Computed values

Ce4C2IBr4 (space group C2/m) by r2SCAN+rVV10 → magnetisation 0.010 T, spin polarisation at Fermi level 27 %
Pd₃Au₂Sn₂ (space group C2/m) by r²SCAN → electrons per atom (filled shells, Pd 4d) 9.4, band centre from the Fermi level (filled shells, Pd 4d) -3.06 eV, electrons per atom (filled shells, Au 5d) 9.7, band centre from the Fermi level (filled shells, Au 5d) -4.71 eV, electrons per atom (filled shells, Sn 5s) 1.5, band centre from the Fermi level (filled shells, Sn 5s) -7.83 eV
BaLaMg₄Pt₂ (space group Amm2) by r²SCAN → bulk modulus 50 GPa
Pb₆(BAs₄O₁₆)(AsO₄) (space group P-4) by r²SCAN → mean electron mass 1.10 m_e
Sc4CoRh2Ga (space group R-3m) by r²SCAN → states at the Fermi level per eV per atom of its element (Sc 3d) 0.40, states at the Fermi level per eV per atom of its element (Co 3d) 0.23, states at the Fermi level per eV per atom of its element (Rh 4d) 0.30, states at the Fermi level per eV per atom of its element (Ga 4s) 0.060, states at the Fermi level per eV per atom of its element (Ga 4p) 0.23
Sr₂OTe (space group Cmcm) by r2SCAN+rVV10 → theoretical least direct gap with spin-orbit coupling 1.93 eV
Pd2GaSb (space group P21/c) by r²SCAN → field gradient Vzz (Ga) -5.59 ×10²¹ V/m², field gradient's asymmetry (Ga) 0.65, quadrupole coupling size (Ga) 23.1 MHz, highest NQR line (Ga) 12.3 MHz, field gradient Vzz (Sb) -9.59 ×10²¹ V/m², field gradient's asymmetry (Sb) 0.50
Cu₇Ag (space group Fmmm) by r²SCAN → interband ε2 (3 eV) 6.4, interband ε2 (5 eV) 6.4